Simulation summary

Within optB88-vdW//rev-vdW-DF2, NH3* dissociation to NH2* and H* on the Al/Co-terminated CoAl(110) surface at a preadsorbed I coverage of 3.3 nm⁻² (periodic surface cell of 0.91 square nanometres) (remark: the same calculation in rev-vdW-DF2 missed its lab check on clean surfaces' barriers) is found to have a forward barrier E_a,fwd, referenced to the adsorbed reactant of 0.93 eV, a transition-state energy relative to the separately adsorbed products of 1.44 eV and a ΔE_TS relative to the clean surface (gas-phase reference for both) of -0.15 eV.

Within optB88-vdW//rev-vdW-DF2, the reaction SiClF* → SiF* + Cl* on Si-terminated ZrSi2(021) (axes c < a < b) (remark: the same calculation in rev-vdW-DF2 missed its lab check; the barrier may be too low, as DFT didn't follow the whole path; the saddle is mainly another motion than the bond's breaking) is found to have a forward barrier E_a,fwd, referenced to the adsorbed reactant of 0.30 eV.

AlCl3* dissociation to AlCl2* and Cl* on the Al/Ni-terminated NiAl(110) surface at a preadsorbed CH2CHCH2 coverage of 3.2 nm⁻² (periodic surface cell of 0.94 square nanometres) was studied in RPBE//rev-vdW-DF2 (remark: the surface itself rearranges), where its forward barrier E_a,fwd, referenced to the adsorbed reactant equals 0.49 eV and its ΔE_TS relative to the clean surface (gas-phase reference for both) equals 0.54 eV.

Within rev-vdW-DF2, the reaction Al(CH3CH(CH2)CH3)2(hfac)* → Al(CH3CH(CH2)CH3)2* + hfac* on Al/Cu-terminated η2-CuAl(001) (axes b < c < a) (hfac: hexafluoroacetylacetonate) (remark: this method missed its lab check; only an estimate, as no saddle converged) is found to have a forward barrier E_a,fwd, referenced to the adsorbed reactant of 1.28 eV and an E_TS relative to the gas-phase reactant of -1.74 eV.

the bond-breaking step that turns adsorbed SiHI2 into adsorbed SiI2 plus hydrogen adatom on Si/Ti-terminated Ti5Si3(0001) was studied in rev-vdW-DF2 (remark: this method missed its lab check; the program warned about an electronic state), where its forward barrier E_a,fwd, referenced to the adsorbed reactant equals 0.34 eV.

Within r²SCAN+rVV10//rev-vdW-DF2, the surface reaction Al(N(CH3)2)F(ads) → Al(N(CH3)2)(ads) + F(ads) on Ni2Al3(10-11) with Al termination (remark: the same calculation in rev-vdW-DF2 missed its lab check) is found to have a forward barrier E_a,fwd, referenced to the adsorbed reactant of 0.82 eV.

Within optB88-vdW//rev-vdW-DF2, the reaction TiCpCl3* → TiCl3* + (Cp)* on Si-terminated C54-TiSi2(111) precovered with 13.9 H per nm² (periodic surface cell of 1.36 square nanometres) (remark: the same calculation in rev-vdW-DF2 missed its lab check on clean surfaces' barriers; the surface itself rearranges; may include a further rebuilding of the surface; the path may rise further; a lower path may have been missed; only an estimate, as no saddle converged) is found to have a forward barrier E_a,fwd, referenced to the adsorbed reactant of 2.00 eV and an E_TS relative to the gas-phase reactant of 1.27 eV.

Mo(CO)6* → Mo(CO)5* + CO* on the Mo/N-terminated β-Mo2N(001) surface was studied in rev-vdW-DF2 (remark: this method missed its lab check; only an estimate, as no saddle converged), where its forward barrier E_a,fwd, referenced to the adsorbed reactant equals 0.35 eV and its E_TS relative to the gas-phase reactant equals -3.16 eV.

the reaction Al(N(CH3)2)3* → Al(N(CH3)2)2* + N(CH3)2* on Al-terminated RuAl(100) precovered with 16.1 O per nm² (1.61 nm² cell) was studied in RPBE//rev-vdW-DF2 (remark: the surface itself rearranges; the layer rearranges into a lower form than its reference; counts from the reactant's rearranged layer; the top may be too high, as its layer is in a higher form than the reactant's; may include a further rebuilding of the surface; only an estimate, as no saddle converged), where its forward barrier E_a,fwd, referenced to the adsorbed reactant equals 1.27 eV.

Within optB88-vdW//rev-vdW-DF2, the MoO* → Mo* + O* step on Si-terminated Mo3Si(110) carrying a preadsorbed silicon density of 14.8 per nm² (periodic surface cell of 1.35 square nanometres) (remark: the same calculation in rev-vdW-DF2 missed its lab check on clean surfaces' barriers; the surface itself rearranges; an adsorbed state may be short-lived; the layer has a lower arrangement that the search missed; the barrier may be too high, as the path starts above the reactants' lowest state; the saddle has no imaginary mode on a rigid slab; a lower path, on which other bonds change too, may exist) is found to have a forward barrier E_a,fwd, referenced to the adsorbed reactant of 0.72 eV.

Within r²SCAN+rVV10//rev-vdW-DF2, the elementary step *SiCl3N(C(CH3)(NCH(CH3)2))(CH(CH3)2) → *SiCl2N(C(CH3)(NCH(CH3)2))(CH(CH3)2) + *Cl on the Co/Si termination of CoSi2(110) (remark: the same calculation in rev-vdW-DF2 missed its lab check; a lower, chelated state may have been missed) is found to have a forward barrier E_a,fwd, referenced to the adsorbed reactant of 0.74 eV.

the reaction Ni(CH2CHCH2)(Cp)* → Ni(CH2CCH2)(Cp)* + H* on Si-terminated NiSi2(111) precovered with 5.2 CH2CHCH2 per nm² (1.15 nm² cell) was studied in RPBE//rev-vdW-DF2 (remark: the surface itself rearranges; the layer rearranges into a lower form than its reference; the layer has a lower arrangement that the search missed; counts from the reactant's rearranged layer; the top may be too high, as its layer is in a higher form than the reactant's; the search may have missed a lower arrangement of the layer; the reactant is unbound in this method, so this means little), where its forward barrier E_a,fwd, referenced to the adsorbed reactant equals 3.50 eV.

the reaction SiI3N(CH3)2* → N(CH3)2* + SiI3* on Si-terminated Mo5Si3(110) was studied in optB88-vdW//rev-vdW-DF2 (remark: the same calculation in rev-vdW-DF2 missed its lab check; the path may rise further; only an estimate, as no saddle converged), where its forward barrier E_a,fwd, referenced to the adsorbed reactant equals 0.03 eV and its E_TS relative to the gas-phase reactant equals -1.09 eV.

decomposition of adsorbed CCHCHCHCC to adsorbed CCHCHCHC and adsorbed atomic carbon on the Rh(100) surface was studied in rev-vdW-DF2 (remark: this method missed its lab check), where its forward barrier E_a,fwd, referenced to the adsorbed reactant equals 1.10 eV.

the reaction SiCl2CH2CHCH2* → CH2CHCH2* + SiCl2* on Ni/Si-terminated NiSi(010) (axes b < a < c) was studied in RPBE//rev-vdW-DF2 (remark: the saddle has no imaginary mode on a rigid slab), where its forward barrier E_a,fwd, referenced to the adsorbed reactant equals 1.20 eV.

Within RPBE//rev-vdW-DF2, the reaction Mo(PhEt)2* → Mo(PhEt)* + PhEt* on Mo(110) precovered with 9.1 O per nm² (1.75 nm² cell, PhEt: ethylbenzene) (remark: includes a transfer of charge that depends on the cell, and is probably overstated; the path may rise further; only an estimate, as no saddle converged) is found to have a forward barrier E_a,fwd, referenced to the adsorbed reactant of 2.08 eV.

Within r²SCAN+rVV10//rev-vdW-DF2, the reaction Ir(MeCp)(chd)* → Ir(MeCp)* + chd* on Ir(211) (chd: 1,3-cyclohexadiene) (remark: the same calculation in rev-vdW-DF2 missed its lab check; an adsorbate's ring lies on the surface, and has nearly left its metal; DFT didn't follow the whole path; an earlier saddle may be higher) is found to have a forward barrier E_a,fwd, referenced to the adsorbed reactant of 0.49 eV.

Within rev-vdW-DF2, the reaction SiHC(CH3)(NCH3)2* → Me-amd* + SiH* on Ni(111) (Me-amd: N,N'-dimethylacetamidinate) (remark: this method missed its lab check) is found to have a forward barrier E_a,fwd, referenced to the adsorbed reactant of 0.01 eV.

the reaction AlH3(N(CH3)3)* → AlH3* + N(CH3)3* on Pt(111) was studied in r²SCAN+rVV10//rev-vdW-DF2 (remark: the same calculation in rev-vdW-DF2 missed its lab check; the path may rise further; it probably has a faster way to split; only an estimate, as no saddle converged; further bonds break past the saddle), where its forward barrier E_a,fwd, referenced to the adsorbed reactant equals 0.26 eV and its E_TS relative to the gas-phase reactant equals -0.36 eV.

Within optB88-vdW//rev-vdW-DF2, the reaction CH2OH* → CH2* + OH* on Mo/Si-terminated tetragonal MoSi2(110) (remark: the same calculation in rev-vdW-DF2 missed its lab check) is found to have a forward barrier E_a,fwd, referenced to the adsorbed reactant of 0.43 eV.

Within optB88-vdW//rev-vdW-DF2, the reaction CHCHC* → CHC* + CH* on Si-terminated HfSi(210) (axes b < c < a) (remark: the same calculation in rev-vdW-DF2 missed its lab check) is found to have a forward barrier E_a,fwd, referenced to the adsorbed reactant of 1.66 eV.

the reaction Al(N(CH3)2)* → Al* + N(CH3)2* on Al-terminated D023-ZrAl3(110) was studied in rev-vdW-DF2 (remark: this method missed its lab check; the barrier may be too low, as DFT didn't follow the whole path), where its forward barrier E_a,fwd, referenced to the adsorbed reactant equals 0.61 eV.

the reaction CH* → C* + H* on Si-terminated tetragonal WSi2(112) precovered with 12.1 O per nm² (1.24 nm² cell) was studied in rev-vdW-DF2 (remark: this method missed its lab check on clean surfaces' barriers; the surface itself rearranges; the layer rearranges into a higher form than its reference, and a lower one may exist; may include a further rebuilding of the surface), where its forward barrier E_a,fwd, referenced to the adsorbed reactant equals 0.90 eV, its transition-state energy relative to the separately adsorbed products equals 0.21 eV and its ΔE_TS relative to the clean surface (gas-phase reference for both) equals -0.12 eV.

Within RPBE//rev-vdW-DF2, CH3NHCCH* dissociating to CH3NCCH* + H* on Al/Cu-terminated θ-CuAl2(101) (remark: the surface itself rearranges) is found to have a forward barrier E_a,fwd, referenced to the adsorbed reactant of 1.58 eV and an E_TS relative to the gas-phase reactant of -0.28 eV.

Within optB88-vdW//rev-vdW-DF2, the reaction SiH3N(CH3)2* → SiH2N(CH3)2* + H* on Ni-terminated δ-Ni2Si(100) (axes b < a < c) precovered with 3.8 N(CH3)2 per nm² (periodic surface cell of 1.05 square nanometres) (remark: the same calculation in rev-vdW-DF2 missed its lab check on clean surfaces' barriers; the surface itself rearranges; the layer rearranges into a higher form than its reference, and a lower one may exist) is found to have a forward barrier E_a,fwd, referenced to the adsorbed reactant of 0.16 eV, an E_TS relative to the gas-phase reactant of -1.27 eV and a ΔE_TS relative to the clean surface (gas-phase reference for both) of 0.71 eV.

Within optB88-vdW//rev-vdW-DF2, Ru(acac)3* → Ru(CH3C(O)CHC(CH2)O)(acac)2* + H* on Ru(10-15) with 8.9 H nm⁻² preadsorbed (1.69 nm² cell, acac: acetylacetonate) (remark: the same calculation in rev-vdW-DF2 missed its lab check on clean surfaces' barriers) is found to have a forward barrier E_a,fwd, referenced to the adsorbed reactant of 0.22 eV, an E_TS relative to the gas-phase reactant of -3.27 eV and a ΔE_TS relative to the clean surface (gas-phase reference for both) of 1.80 eV.

the reaction TaH(NH3)Cp2* → TaH(NH2)Cp2* + H* on N-terminated ε-TaN(10-11) was studied in RPBE//rev-vdW-DF2 (remark: an adsorbate's ring lies on the surface, and has nearly left its metal), where its forward barrier E_a,fwd, referenced to the adsorbed reactant equals 0.55 eV.

the reaction C2H5* → C2H4* + H* on Al-terminated Al3Ta(110) precovered with 4.3 C2H5 per nm² (periodic surface cell of 1.4 square nanometres) was studied in RPBE//rev-vdW-DF2, where its forward barrier E_a,fwd, referenced to the adsorbed reactant equals 1.25 eV and its transition-state energy relative to the separately adsorbed products equals 1.49 eV.

AlH(CH3)2(ads) → Al(CH3)2(ads) + H(ads) over Cp-precovered (3.0 per nm²) Al/Sc-terminated Al3Sc(111) (periodic surface cell of 2.03 square nanometres) was studied in r²SCAN+rVV10//rev-vdW-DF2 (remark: the same calculation in rev-vdW-DF2 missed its lab check on clean surfaces' barriers; the surface itself rearranges; may include a further rebuilding of the surface), where its forward barrier E_a,fwd, referenced to the adsorbed reactant equals 0.03 eV, its transition-state energy relative to the separately adsorbed products equals 0.35 eV and its E_TS relative to the gas-phase reactant equals -1.35 eV.